The (100) surface of Mo₂CoS₄ [C2/m] (11.3 Å thick) was studied in GGA-PBEsol (remark: doubtful: it includes the strain energy of another functional's geometry), where its surface energy γ equals 2.60 J/m².
The (110) surface of MgLiBi [F4̄3m] (9.2 Å thick) was studied in BLYP (remark: doubtful: it includes the strain energy of another functional's geometry), where its surface energy γ equals -0.22 J/m².
Within PET-OMat-S (machine-learned potential), the (110) surface of Ni₃Cu₂Al₅ [P4/mmm] (8.3 Å thick) is found to have a surface energy γ of 1.32 J/m².
The (001) surface of CoAl₄ [I4/m] (3.8 Å thick) was studied in DFT-LDA (remark: doubtful: it includes the strain energy of another functional's geometry), where its surface energy γ equals 1.17 J/m².
The (100) surface of LiBiSeTe [Pmn21] (8.9 Å film) was studied in rev-vdW-DF2 (remark: doubtful: it includes the strain energy of another functional's geometry), where its surface energy γ equals 0.35 J/m².
Within PET-OMat-S (machine-learned potential), the (010) surface of α-SnS [Pnma] (6.0 Å film) is found to have a surface energy γ of 0.41 J/m².
The (112̄0) surface of CdCuSe₂ [R3m] (4.0 Å thick) was studied in GGA-PBE (remark: doubtful: it includes the strain energy of another functional's geometry), where its surface energy γ equals 0.22 J/m².
Within PBE+D3, the (010) surface of Be₃ZnO₄ [Amm2] (17.0 Å thick) (remark: doubtful: it includes the strain energy of another functional's geometry) is found to have a surface energy γ of 1.64 J/m².